First-principles data

InGaZnO4 (amorphous, quench rate = 3 K/ps), Ga atom (bonded to 4 O; 3.83 Å from the defect) at interstitial H (charge -1; as H on metal; nearest metals Ga at 1.7 Å, Zn at 1.8 Å, Ga at 2.5 Å, In at 2.9 Å and In at 3.2 Å)
functional: HSE06 on r²SCAN geometries
remark: such values missed their lab check; a learned potential made the glass; usually not the lowest form at this charge
quadrupole coupling C_Q of ⁷¹Ga: 11.3 MHz